| Crystal | Space group | Method | Result |
|---|---|---|---|
| Sc3ZrN4 | No. 221 | r²SCAN | lowest principal value of ρe-ph at 300 K from the r2SCAN functional 11.74 μΩ·cm; resistivity ratio of the least conductive to the most conductive direction at the r2SCAN level 1.00; phonon-limited resistivity at 77 K from the Ziman formula (r2SCAN) 0.45 μΩ·cm; temperature coefficient of resistivity (TCR) due to electron-phonon scattering at 300 K 0.523 % per K; Drude momentum relaxation time at T = 300 K calculated with r²SCAN 16.9 fs; r2SCAN plasma frequency 4.96 eV |
| PbPt6O8 | No. 200 | r²SCAN | lowest principal value of ρe-ph at 300 K from the r2SCAN functional 15.72 μΩ·cm; resistivity ratio of the least conductive to the most conductive direction at the r2SCAN level 1.00; phonon-limited resistivity at 77 K from the Ziman formula (r2SCAN) 2.74 μΩ·cm; phonon-limited temperature coefficient of resistivity α (r2SCAN, 300 K) 0.367 % per K; electron momentum relaxation time at 300 K (Drude model) 22.5 fs; r2SCAN plasma frequency 3.72 eV |